1. ordered ZrTe0.5Se0.5 in Amm2, No. 38: LDA (remark: doubtful: it includes the strain energy of another functional's geometry) formation enthalpy -1.14 eV atom⁻¹
2. Fe3S in I-4: GGA-PBEsol formation enthalpy -0.21 eV atom⁻¹
3. V5MnRu4 in P4/mmm, No. 123: GGA-PBEsol formation enthalpy -0.25 eV atom⁻¹
4. BaPb2C2O6F2 in R-3m, No. 166, freestanding sheet, 1 layer: SevenNet-l3i5 (machine-learned potential) (remark: doubtful: it includes the strain energy of another functional's geometry) formation enthalpy -1.98 eV atom⁻¹
5. TiSn3S2Se6 in Cm, No. 8: MS-B86bl (remark: doubtful: it includes the strain energy of another functional's geometry) formation enthalpy -0.48 eV atom⁻¹
6. LaSc3N2O3 in Cm, No. 8: r²SCAN formation enthalpy -2.80 eV atom⁻¹
7. TaNb2Mn3 in P4/mmm: PET-OMat-S (machine-learned potential) formation enthalpy -0.19 eV atom⁻¹
8. Be2Zn3SSe4 in Imm2, No. 44: r²SCAN formation enthalpy -0.90 eV atom⁻¹
9. Mg8S3O2SeTe2 in Pmm2, No. 25: MS0 (remark: doubtful: it includes the strain energy of another functional's geometry) formation enthalpy -1.51 eV atom⁻¹
10. RhAg3Zn4 in P4/mmm, No. 123: LDA (remark: doubtful: it includes the strain energy of another functional's geometry) formation enthalpy -0.15 eV atom⁻¹
11. ThPtIn in P-62m, No. 189: r²SCAN+SOC (remark: doubtful: it includes the strain energy of another functional's geometry) formation enthalpy -1.09 eV atom⁻¹
12. BaSc2S3 in P-3m1, No. 164: vdW-DF3-opt2 (remark: doubtful: it includes the strain energy of another functional's geometry) formation enthalpy -2.10 eV atom⁻¹
13. ordered RhAl0.125Ga0.875 in R3, No. 146: LDA (remark: doubtful: it includes the strain energy of another functional's geometry) formation enthalpy -0.69 eV atom⁻¹
14. K2NaH3Cl6 in C2/m, No. 12: LDA (remark: doubtful: it includes the strain energy of another functional's geometry) formation enthalpy -1.38 eV atom⁻¹
15. InLaGa in P-62m, No. 189: WC (remark: doubtful: it includes the strain energy of another functional's geometry) formation enthalpy -0.57 eV atom⁻¹
16. Fe5Ga in C2/m, No. 12: HSE formation enthalpy -0.10 eV atom⁻¹
17. Ti6O2N in P42/mnm, No. 136: r²SCAN formation enthalpy -1.79 eV atom⁻¹
18. Sc2MnRh3 in P-3m1, No. 164: GGA-PBEsol formation enthalpy -0.72 eV atom⁻¹
19. InGa3N2Sb2 in R3m: HSE (remark: doubtful: it includes the strain energy of another functional's geometry) formation enthalpy 0.21 eV atom⁻¹
20. LiCu3AgZn4 in Imm2, No. 44: r²SCAN formation enthalpy -0.07 eV atom⁻¹
21. BC2V6 in R-3, No. 148: LDA (remark: doubtful: it includes the strain energy of another functional's geometry) formation enthalpy -0.37 eV atom⁻¹
22. Fr2AgAuCl6 in I4/mmm, No. 139: SCAN+rVV10 (remark: doubtful: it includes the strain energy of another functional's geometry) formation enthalpy -1.33 eV atom⁻¹
23. PbGe4 in Imm2: GGA-PBEsol formation enthalpy 0.15 eV atom⁻¹
24. NaScGe2O6 in C2/c: HSE formation enthalpy -2.32 eV atom⁻¹
25. LaY5Al4 in P4/mmm: GGA-PBEsol formation enthalpy -0.35 eV atom⁻¹
26. Ga2Al2NP3 in R3m, No. 160: LDA (remark: doubtful: it includes the strain energy of another functional's geometry) formation enthalpy -0.54 eV atom⁻¹
27. Co3Cu4 in Imm2: GGA-PBEsol formation enthalpy 0.13 eV atom⁻¹
28. Ti2Nb4Ni9 in Cm: r²SCAN formation enthalpy -0.17 eV atom⁻¹
29. CaSn2Bi2 in R-3m, No. 166: PET-OMAD-S (machine-learned potential) formation enthalpy -0.31 eV atom⁻¹
30. Fe4Co8Si3Ge in Pm-3m, No. 221: MS2 (remark: doubtful: it includes the strain energy of another functional's geometry) formation enthalpy -0.40 eV atom⁻¹
31. Zn3PbSe4 in Pm-3m: r²SCAN+SOC formation enthalpy -0.40 eV atom⁻¹
32. ordered Sn0.25Si0.75Se2 in C2, No. 5: LDA (remark: doubtful: it includes the strain energy of another functional's geometry) formation enthalpy -0.33 eV atom⁻¹